Simulation summary

Calculations on a surface W atom (bonded to H, 2 O and 10 W; 1.1 Å below the adsorbate-free surface's top heavy atom) beside the adsorbed product of the step N2H4 → NHNH2* + H* (N2H4 dissociates at a bond to H) on half-monolayer (2×1) phase of O in triply coordinated sites on W(110) (coverage 0.88 per nm²) with RPBE ΔSCF on r²SCAN+rVV10 geometries (remark: its lab check passed, but had no case like this; the product may have lower forms) yield a W 4f7/2 binding energy (referenced to the Fermi level, calibrated to one measured line) of 31.78 eV and a ΔE_B(W 4f7/2) relative to the substrate line of 0.39 eV.